Computed values

The reaction Ru(tmm)(CO)3 → Ru(tmm)(CO)2* + CO (Ru(tmm)(CO)3 = tricarbonyl(trimethylenemethane)ruthenium) on chlorinated monoclinic HfO2(-111), with 2.3 terminal Cl and 6.9 bridging Cl per nm² (1.31 nm² cell) was studied in r2SCAN+rVV10 (remark: this method missed its lab check on barriers; includes the strain of a crowded layer), where its activation barrier from the adsorbed state equals 1.90 eV and its transition-state level, with the zero of energy at the separated reactants equals 1.39 eV.

Tricarbonyl(trimethylenemethane)ruthenium adsorbed on a full inhibitor layer of benzoic acid (bound by PhCOOH → C7H5O2* + ½ H2; 5.6 per nm²) on clean TiN(100) surface (1.78 nm² supercell, gas pressure 10 Pa) was studied in transition-state theory on r2SCAN+rVV10 (remark: not checked against measurements; with estimated vibrations), where its lg θ_eq for molecular adsorption at 250 °C, with no reactions considered equals -10.3.

Within r2SCAN+rVV10, TaCl5 adsorbed on a full inhibitor layer of aniline (bound by aniline → C6H6N* + ½ H2; 2.7 per nm²), less one molecule per cell, on clean W(110) surface (1.48 nm² of surface per supercell) (remark: not checked against measurements) is found to have an adsorption energy of the intact molecule, negative when bound of -3.80 eV.

Within transition-state theory on optB88-vdW//r2SCAN+rVV10, RuO4 adsorbed on a full inhibitor layer of octylphosphonic acid (bound by OctPO3H2 → PC8H18O3* + ½ H2; 5.4 per nm²), less one molecule per cell, on clean Cu(111) surface (1.48 nm² of surface per supercell) (remark: not checked against measurements; it binds more strongly between the inhibitors; the reference layer relaxed to a lower form; with estimated vibrations) is found to have an activation energy for molecular desorption from the Arrhenius equation at 250 °C of 0.46 eV, a 150 °C rate constant for desorption as the intact molecule, as log10(k/s⁻¹) of 9.9, a 250 °C rate constant for desorption as the intact molecule, as log10(k/s⁻¹) of 11.0 and a 350 °C rate constant for desorption as the intact molecule, as log10(k/s⁻¹) of 11.7.

Within HSE06-D3(BJ)//r2SCAN+rVV10, bis(ethylcyclopentadienyl)ruthenium adsorbed on a full inhibitor layer of butanethiol (bound by BuSH → C4H9S* + H*; 0.7 per nm²) on SiO2 (amorphous, dried, strained exposed Si, 1.4 free OH/nm²) (1.45 nm² of surface per supercell) (remark: not checked against measurements; one patch of a glass that a learned potential made; the slab has a lower form) is found to have an adsorption energy of the intact molecule, negative when bound of -0.99 eV.

The reaction Ru(EtCp)2 → C14H17Ru* + H* (by C-H scission; Ru(EtCp)2 = bis(ethylcyclopentadienyl)ruthenium) at a full inhibitor layer of butyl(dimethylamino)dimethylsilane (bound by SiMe2(nBu)(NMe2) → SiC8H20N* + ½ H2; 1.9 per nm²), less one molecule per cell, on clean Ru(0001) surface (1.57 nm² supercell, gas pressure 10 Pa) was studied in transition-state theory on rev-vdW-DF2//r2SCAN+rVV10 (remark: not checked against measurements; an unconfirmed saddle; the inhibitors move aside, over an unknown barrier; with estimated vibrations), where its log10 of the net rate per site in s⁻¹ at 150 °C, ignoring competing reactions equals 0.5, its log10 of the net rate per site in s⁻¹ at 250 °C, ignoring competing reactions equals 0.1 and its log10 of the net rate per site in s⁻¹ at 350 °C, ignoring competing reactions equals -0.2.

Within transition-state theory on optB88-vdW//r2SCAN+rVV10, the reaction MoO2Cl2 → MoO2Cl* + Cl* at a full inhibitor layer of CF3C2H4SH (bound by CF3C2H4SH → C3H4SF3* + ½ H2; 5.9 per nm²), less one molecule per cell, on bare Mo(110) (1.54 nm² cell, gas at 10 Pa) (remark: not checked against measurements; from a constrained structure, not a true saddle; the rate leaves out the wait in a deeper state, so may be far too fast; the reference layer relaxed to a lower form; the top may be a constrained point on the way into the layer; the top of the way in, as none of the reaction's own was located; with estimated vibrations) is found to have a log10 of the net rate per site in s⁻¹ at 250 °C, ignoring competing reactions of -2.9, a log10 of the net rate per site in s⁻¹ at 400 °C, ignoring competing reactions of -2.4 and a log10 of the net rate per site in s⁻¹ at 550 °C, ignoring competing reactions of -2.0.